Computed values

IrCl(CO)$_3$(ad) → Ir(CO)$_3$(ad) + Cl(ad) on Al/Ir-terminated IrAl(110) precovered with C$_2$H$_5$ at 3.9 × 10¹⁴ cm⁻², 1.02 nm² cell by optB88-vdW//rev-vdW-DF2 (remark: the same calculation in rev-vdW-DF2 missed its lab check on clean surfaces' barriers; the saddle has no imaginary mode on a rigid slab) → activation barrier from the adsorbed reactant 0.28 eV
monoclinic HfO$_2$(010) slab contacted on both sides by TiN(001), with a surplus of 3.7 O atoms nm⁻², Ti atom (bonded to 5 N at 2.02 to 2.21 Å and 1 H at 2.10 Å; bonded to the added H; in the electrode's outer plane) at H on O's site (2.0 Å into the monoclinic HfO2(010) from the electrode's outer plane) in a stack by r2SCAN meta-GGA (remark: one small model of the interface) → Bader charge of Ti (ground state) 1.88 e
amorphous mixed oxide of indium, gallium and zinc in the atomic proportions 2:3:1, In atom (bonded to 5 O and 1 H; to 6 O without the defect; 2.07 Å from the defect) at an O vacancy holding one H (charge +1; as H on metal; the missing O was bonded to 1 In, 2 Ga and 1 Zn; nearest metals Ga at 1.8 Å, Zn at 2.2 Å, In at 2.4 Å, Ga at 3.1 Å and Zn at 3.5 Å) by LAK on r2SCAN geometries (remark: such values missed their lab check, which had only other elements; a learned potential made the glass; includes a lasting rearrangement of the glass) → quadrupole coupling C_Q of ¹¹⁵In 212 MHz
ScF$_3$ bulk in Pm-3m, etch reaction ScF3(s) + 3 HNMe2(g) → Sc(NMe2)3(g) + 3 HF(g) by rev-vdW-DF2//r2SCAN+rVV10 (remark: only r2SCAN+rVV10 has a lab check's verdict) → overall reaction energy per atom removed 7.22 eV
reaction Al(N(CH3)3)* → Al* + N(CH3)3* on Al/Cu-terminated θ-CuAl2(101) by rev-vdW-DF2 → Al-N distance in the transition state (breaking bond) 3.21 Å, magnitude of the transition state's imaginary frequency (rigid slab) 53 cm-1, net Bader charge on the adsorbate in the transition state 0.26 e, zero-point correction to the forward barrier -0.06 eV
germanium-I, iron on a lattice site, at the measured lattice, charge -2, spin 2, about D2d symmetry, nucleus: Ge with 4 Ge at 2.44 to 2.45 Å, 7.99 Å from the atom with the most spin, mean of 4 alike by HSE06 hybrid DFT → net spin on the atom (in its Voronoi cell) 0.003 electrons, net p spin on the atom (in its PAW sphere) 0.001 electrons
interstitial O atom in the vicinity of the a-SiO$_2$/a-InGaZnO$_4$ interface, 3.7 Å into the amorphous InGaZnO4 from interface 1, bonded to 1 O at charge +2, bonded to 2 Ga + 1 In at charge -2, Fermi level at the VBM of amorphous InGaZnO4, against O2 molecules by HISS (remark: one site in one model; includes a wider rearrangement of the stack; its depth differs with its charge; not checked against measurements) → formation energy (charge +1) -0.50 eV
molybdenum in Im-3m, ordered alloy formed by replacing 1 out of every 16 Mo atoms with Fe, neutral Mo15Fe cell of symmetry Pm-3m, in tension along [100], other stresses relaxed by r2SCAN meta-GGA → shortest Mo-Mo distance (among the unstrained crystal's neighbours, at the highest stress) 2.77 Å, longest Mo-Mo distance (among the unstrained crystal's neighbours, at the highest stress) 3.54 Å, shortest Mo-Fe distance (among the unstrained crystal's neighbours, at the highest stress) 2.77 Å, longest Mo-Fe distance (among the unstrained crystal's neighbours, at the highest stress) 3.53 Å
V_O near the Al$_2$O$_3$/In$_{0.5}$Ga$_{0.5}$As(110) interface, 0.3 Å into the amorphous Al2O3 from interface 1, the upper (110) face of In0.5Ga0.5As against Al2O3, at a site bonded to 2 Al + 1 Ga by r2SCAN meta-GGA (remark: one site in one model; one charge is only metastable; includes a wider rearrangement of the stack; the carrier is trapped on other atoms nearby; not converged with the cell's size; the same calculation in HSE06 missed its lab check) → transition level above valence band of In0.5Ga0.5As (+1/0) -0.26 eV
non-crystalline Al$_2$O$_3$ carrying 7.2 OH per nm² of surface, Cl atom (bonded to Mo) of intact adsorbed MoCl5, coverage 0.90 per nm² by PBEsol ΔSCF on r2SCAN+rVV10 geometries (remark: its lab check passed, but had no case like this; one small patch, and a learned potential made the glass; the surface is metastable, as it has a lower form; less sure, as electrons probably drifted into a level that the hole pulls down) → core-level Cl 2p3/2 binding energy (from the vacuum level of the adsorbate-free surface, calibrated to one measured line) 204.22 eV
amorphous Ga-Zn oxide (Ga:Zn = 1:2), O atom (bonded to 4 Zn; 3.38 Å from the defect) at an O vacancy (charge +2; the missing O was bonded to 4 Zn; nearest metals Zn at 2.4 Å, Zn at 2.5 Å, Zn at 2.7 Å, Zn at 2.8 Å and Zn at 3.2 Å) by LAK on r2SCAN geometries (remark: such values missed their lab check; a learned potential made the glass) → quadrupole coupling C_Q of ¹⁷O -2.43 MHz
non-crystalline Ga-Zn oxide of metal composition Ga:Zn = 1:5, O atom (bonded to 4 Zn; 3.57 Å from the defect) at interstitial H (charge +1; as a hydroxyl; nearest metals Zn at 2.4 Å, Zn at 2.5 Å, Zn at 2.6 Å, Zn at 2.6 Å and Ga at 2.8 Å) by LAK on r2SCAN geometries (remark: such values missed their lab check; a learned potential made the glass) → quadrupole coupling C_Q of ¹⁷O -2.23 MHz